DFT results

Crystal; Symmetry; System; Functional; Remark; Result
theta-aluminum(III) oxide; -; Al vacancy defect complexed with an O vacancy defect, in its lowest form at each charge; HSE06; not checked against measurements; "defect relaxation volume in charge state +1 at EF = E_VBM -0.9 Å3; V_rel (q = +1, EF = CBM) 6.4 Å3"
hydroxylated monoclinic HfO2(-111), with 2.3 terminal OH and 2.3 bridging OH per nm²; -; "Cl atom (bonded to Cl; accepting an H bond from O) of intact adsorbed Cl2, coverage 0.76 per nm²"; HSE06 ΔSCF on r2SCAN+rVV10 geometries; "its lab check passed, but had no case like this; less sure, as electrons probably drifted into a level that the hole pulls down"; Cl 2p3/2 XPS binding energy referred to the vacuum level of the surface before adsorption and calibrated to a single measured peak 204.76 eV
ionizing collision of an electron with a free HfFCl molecule producing HfCl + F⁺ + 2e; -; -; B2GP-PLYP-D3(BJ)//ωB97X-D3(BJ); "not checked against measurements; spin-contaminated"; thermochemical reaction threshold ΔE(0 K) 24.22 eV
a-InGaZnO4 (cooling rate 270 K/ps); -; "O atom (bonded to 2 In and 1 Ga; 3.53 Å from the defect) at interstitial H (charge +1; as a hydroxyl; nearest metals Ga at 2.3 Å, In at 2.5 Å, Ga at 2.5 Å, Zn at 2.6 Å and Ga at 2.7 Å)"; r²SCAN; "such values missed their lab check; a learned potential made the glass"; "¹⁷O quadrupole coupling C_Q (eQV_zz/h) 5.68 MHz; electric-field-gradient (EFG) asymmetry η 0.41"
product-side complex on the gas-phase pathway from Si(OCH3)3(CH2CH2CH3) + Si(O)(OSiH3)3 to Si(OCH3)3(CH2CHCH3) + Si(OH)(OSiH3)3; -; "doublet; second reactant: a molecular model of a non-bridging oxygen, which is an Si-O radical; surface modeled: silica"; ωB97M-V//ωB97X-D3(BJ); not checked against measurements; enthalpy change from the free reactants at 298 K -161.2 kJ/mol
gas-phase reaction Rh(allyl)(cod) → Rh(cod) + allyl; -; cod: 1,5-cyclooctadiene; r2SCAN-D4//PBE0-D3(BJ); not checked against measurements; bond dissociation enthalpy at 298 K 304.8 kJ/mol
H2* on Co/Si-terminated CoSi2(110); -; -; rev-vdW-DF2; -; "ΔE_ZPE upon adsorption 0.12 eV; net Bader charge of the adsorbate -0.04 e; adsorbate-induced work function change, one adsorbate per 1.21 nm² -0.17 eV; highest-frequency harmonic mode of the adsorbate 2797 cm-1"
PH2(a) → PH(a) + H(a) on the Rh(211) facet; -; -; optB88-vdW//rev-vdW-DF2; "the same calculation in rev-vdW-DF2 missed its lab check; no saddle, as the path falls straight to the products"; top of the proposed energy profile, referenced to the adsorbed reactant 0.29 eV
clean GaN(0001)-2×2 with Ga adatoms; -; "band of the wag of H bonded to two Ga (mixed with the bend of GaH bonded to three N; one mode per cell) at the reacting site after the step H2(g) → H* + H* (at an adatom and the nearest rest atom (bare Ga and bare Ga)), 1.0 nm² cell"; rev-vdW-DF2; "not checked against measurements; the product may have lower forms; less sure, as it couples to atoms that were held"; infrared intensity I⊥ (per cell, field perpendicular to the surface plane) 0.0 km/mol
SiH3Cl adsorbed on the clean TiN(100) surface; -; coverage 0.86 per nm², intact; r2SCAN+rVV10; "the program warned about an electronic state; at best metastable, as a reacted form is lower in r2SCAN+rVV10"; "shortest Si-N bond length between adsorbate and surface 1.98 angstrom; shortest H-Ti bond length between adsorbate and surface 1.96 angstrom; largest change in Si–Cl bond distance upon adsorption 0.118 angstrom; largest change in Si–H bond distance upon adsorption 0.059 angstrom"
Mg2Ir5GeB2; P4/mbm; r2SCAN structure; r2SCAN + spin-orbit coupling + Boltzmann transport with a constant mean free path; "the same calculation in r2SCAN missed its lab check; a component's sign depends on the scattering that is assumed; so anisotropic that a polycrystal's value can lie far from the mean"; "low-field ordinary Hall constant at 295 K for a field applied along the a direction (positive if hole-like) 3.94 ×10⁻¹⁰ m³/C; 295 K low-field ordinary Hall coefficient (B along c, electrons negative, holes positive) -2.08 ×10⁻¹⁰ m³/C; orientationally averaged weak-field ordinary Hall coefficient at 295 K 1.93 ×10⁻¹⁰ m³/C"
MoCp(CO)2(NO) adsorbed on Mo(321); -; -; r2SCAN+rVV10//rev-vdW-DF2; the same calculation in rev-vdW-DF2 missed its lab check on binding energies; "adsorption Gibbs free energy ΔG_ads(T, p) at T = 200 °C and p = 10 Pa, harmonic approximation -5.50 eV; adsorption Gibbs free energy ΔG_ads(T, p) at T = 300 °C and p = 10 Pa, harmonic approximation -5.15 eV; adsorption Gibbs free energy ΔG_ads(T, p) at T = 400 °C and p = 10 Pa, harmonic approximation -4.80 eV"
carbon; Fd-3m; substitutional N complexed with H in an interstitial position, charge +1, spin 1/2, about C3v symmetry, nucleus: H with 1 N at 1.07 Å and 1 C at 1.20 Å, part of the defect, 1.2 Å from the atom with the most spin; HSE06; -; "¹H principal hyperfine coupling constant (smallest in magnitude) -99.5 MHz; intermediate-magnitude principal value of the ¹H hyperfine tensor -99.5 MHz; largest-magnitude principal value of the ¹H hyperfine tensor 121 MHz"
gaseous Si(CH2Ph)(OMe)3⁺; -; doublet, cation of: (benzyl)trimethoxysilane; ωB97X-D3(BJ); -; "net Hirshfeld charge on the Si atom 0.55 e; Hirshfeld charge on the benzyl ligand 0.68 e; Hirshfeld q(OMe) per ligand -0.07 e; unpaired spin population on silicon from Hirshfeld analysis 0.06; Hirshfeld spin population on the benzyl ligand 0.89; spin population on each methoxido ligand from Hirshfeld analysis 0.02"
transfer of one CH3CH(CH2)CH3 group from adsorbed Al(CH3CH(CH2)CH3)2(acac) to the Al/Ni-terminated NiAl(110) surface to leave adsorbed Al(CH3CH(CH2)CH3)(acac); -; acac: acetylacetonate; rev-vdW-DF2; this method puts whole depositions too far uphill; reaction energy at infinite separation of the adsorbed species -0.20 eV
a-In-Ga-O (cation ratio In:Ga = 1:1); -; "O atom (bonded to 1 In and 2 Ga; 3.66 Å from the defect) at interstitial H (charge +1; as a hydroxyl; nearest metals In at 2.6 Å, In at 2.7 Å, Ga at 2.8 Å, In at 2.8 Å and Ga at 2.9 Å)"; LAK on r2SCAN geometries; "such values missed their lab check; a learned potential made the glass"; ¹⁷O quadrupole coupling C_Q (eQV_zz/h) 5.37 MHz
bulk tetragonal (P42/nmc) Hf0.5Zr0.5O2; -; -; PBEsol on r2SCAN+rVV10 geometries; not checked against measurements; E − E(bulk monoclinic P21/c) 106.6 meV per cation
dissociation step *RuH(PF2)2(PF3) → *RuH(PF2)(PF3) + *PF2 on the (0001) facet of Ru; -; -; harmonic transition-state theory on r2SCAN+rVV10//rev-vdW-DF2; "the same calculation in rev-vdW-DF2 missed its lab check on barriers; an earlier saddle may be higher"; "200 °C forward rate constant, log10(k/s⁻¹) 6.8; 300 °C forward rate constant, log10(k/s⁻¹) 7.8; 400 °C forward rate constant, log10(k/s⁻¹) 8.5; base-10 logarithm of the per-site reverse rate constant in s⁻¹ at 300 °C and unit coverages 9.4"
wurtzite-type Al0.75Sc0.25N containing Ge at 6.25% of cation sites and charge-balancing cation vacancies at 2.08% of cation sites; -; stress-free, one quasi-random Al32Sc12Ge3N48 cell; GGA-PBEsol; -; "static dielectric constant perpendicular to c at fixed strain 9.89; low-frequency dielectric constant for E ∥ c, clamped cell 13.08"
dissociation of adsorbed AlFI3 into adsorbed AlI3 and F on the Al/Rh-terminated RhAl(110) surface; -; -; optB88-vdW//rev-vdW-DF2; "the same calculation in rev-vdW-DF2 missed its lab check; an adsorbate has partly split; only an estimate, as no saddle converged; further bonds break past the saddle"; activation energy from the adsorbed reactant 1.32 eV
(Zn, Ta) co-doped layered hexagonal AlN with 25% Zn and 12.5% Ta on the cation sites, layers held flat; -; stress-free, one quasi-random Al30Zn12Ta6N48 cell; r2SCAN+rVV10; -; "CN_eff(Al) 4.3; mean Al bond length 1.946 angstrom; CN_eff(Ta) 4.6; mean Ta bond length 2.002 angstrom; CN_eff(Zn) 4.3; mean Zn bond length 2.054 angstrom"
an isolated pair of neutral Mg and Ca atoms; -; lowest electronic state found, relative to the separate atoms; scalar-relativistic LDA; not checked against measurements; "two-body interaction energy at 0.125 Å separation 11898.4 eV; two-body interaction energy at 0.15 Å separation 8674.0 eV; two-body interaction energy at 0.2 Å separation 4997.3 eV; two-body interaction energy at 0.25 Å separation 3130.8 eV; two-body interaction energy at 0.3 Å separation 2112.0 eV; two-body interaction energy at 0.35 Å separation 1516.0 eV"
wurtzite AlN co-doped with Li (8.33% of cation sites) and Ti (16.7% of cation sites); -; stress-free, one quasi-random Al36Ti8Li4N48 cell, single domain; LDA; not checked against measurements; "e33 2.27 C/m²; e31 -0.60 C/m²; e15 -0.26 C/m²; e31,f piezoelectric coefficient of a substrate-clamped film -1.79 C/m²"
dissociative electron ionisation of an isolated ZnCl(NC4H8) molecule into Zn(NC4H8)⁺, atomic chlorine and 2 outgoing electrons; -; ligand: pyrrolidino; B2GP-PLYP-D3(BJ)//ωB97X-D3(BJ); not checked against measurements; thermochemical reaction threshold ΔE(0 K) 11.54 eV
gaseous SeEtCl; -; name: chloro(ethyl)selenium; ωB97M-V without VV10//ωB97X-D3(BJ); -; dipole moment 2.37 D
substitutional F at the O site in a-InGaZnO with In:Ga:Zn = 3:1:1; -; charge +1, as a fluoride ion, with F bonded to In at 2.17 Å, In at 2.39 Å, In at 2.62 Å, In at 2.64 Å; r²SCAN; "a learned potential made the glass; a lower form of another sort isn't counted"; "highest harmonic LVM wavenumber of the defect in a rigid host 330 cm-1; q_Bader of that F -0.82 e"
gaseous TaOI2; -; name: diiodooxotantalum; ωB97M-V//ωB97X-D3(BJ); "a ground state's spin is unsure; spin-contaminated"; E(anion, optimized) − E(anion, neutral geometry) -0.14 eV
wurtzite AlN with 8.33% Ti on the cation sublattice and 8.33% C on the anion sublattice; -; stress-free, one quasi-random Al44Ti4C4N44 cell; r2SCAN+rVV10; -; "mean qB(Al) 2.49 e; mean qB(Ti) 1.94 e; mean qB(N) -2.44 e; mean qB(C) -2.51 e"
gas-phase reaction GeH2Br2 → GeHBr2 + H; -; -; CCSD(T)//PBE0-D3(BJ); -; bond dissociation enthalpy at 298 K 336.9 kJ/mol
intermediate in the aqueous cleavage of the Si-C bond of Si(OH)2F-CH3 (a cluster model of a low-k organosilicate) by acid hydrolysis with H3O⁺; -; "3 further explicit waters, etchant at 1 mol/L, associative path; at this point: adduct"; B3LYP-D4/C-PCM; -; Si–C distance to the leaving group 1.855 angstrom
amorphous MoO3 with 4.1 OH/nm² (model of the native oxide on Mo); -; "reaction O-H* + MoCl5 → O-MoCl4* + HCl at a full inhibitor layer of ethanol (bound by EtOH + OH* → C2H5O* + H2O; 3.4 per nm²), less one molecule per cell,, 1.46 nm² cell"; HSE06-D3(BJ)//r2SCAN+rVV10; "not checked against measurements; one patch of a glass that a learned potential made; the separated products may be too high"; reaction energy between isolated reactants and isolated products -0.99 eV
gas-phase reaction Cu(hfac)(vtms) + H2 → CuH(vtms) + Hhfac; -; hfac: hexafluoroacetylacetonato, vtms: vinyltrimethylsilane; transition-state theory on r2SCAN-D4//ωB97M-V; "not checked against measurements; the saddle lies below the separated products; oxidative addition wasn't searched"; "decadic logarithm of the rate per molecule (s⁻¹) at T = 200 °C with 100 Pa of the co-reactant -9.2; decadic logarithm of the rate per molecule (s⁻¹) at T = 300 °C with 100 Pa of the co-reactant -6.2; decadic logarithm of the rate per molecule (s⁻¹) at T = 400 °C with 100 Pa of the co-reactant -4.7"